When ordered Sn0.5Si0.5O2 (space group P2) is calculated with MACE-MPA-0 (machine-learned potential) (remark: without LO-TO splitting), the top optical phonon is 1002 cm-1.